DFT results

Formula, Symmetry, Theory, Result
BiSn4Sb2, No. 166, r2SCAN+rVV10, "electrons per atom (filled shells, Sn 5s) 1.6; band centre from the Fermi level (filled shells, Sn 5s) -6.75 eV; electrons per atom (filled shells, Sn 5p) 2.3; band centre from the Fermi level (filled shells, Sn 5p) -3.23 eV; electrons per atom (filled shells, Bi 6s) 1.7; band centre from the Fermi level (filled shells, Bi 6s) -10.87 eV"
C14H24Cl2N4O10, No. 2, r2SCAN+rVV10, energy of formation -0.24 eV per atom
Ga2Au2Y, No. 139, DFT (r2SCAN), volume 19.6 Å³ per atom
SrO, Pm-3m, DFT (r2SCAN), electron density of states mass 1.1 m_e; effective density of conduction states at 300 K 3e+19 per cm³; distance to the next conduction band 0.00 eV; hole mass 0.97 m_e; hole density of states mass 3.0 m_e; effective density of valence states at 300 K 1.3e+20 per cm³